First-principles data

Task: estimate the r2SCAN on HSE06 geometries result for Pt at an interstitial site in wurtzite GaN (P63mc) (charge +1, spin 1/2, about C1 symmetry, nucleus: Ga with 4 N at 1.89 to 2.05 Å and 1 Pt at 2.48 Å, 2.48 Å from the atom with the most spin).
Answer: nuclear quadrupole coupling constant (NQCC) of gallium-69 -29.7 MHz and Voronoi spin population of the atom 0.002 electrons